Computed values

Au2AgPd5 [Cmmm] by rVV10 (remark: doubtful: it includes the strain energy of another functional's geometry) → mixing energy relative to Pd5Ag3 and Pd5Au3 in the Cmmm structure -10.22 meV atom⁻¹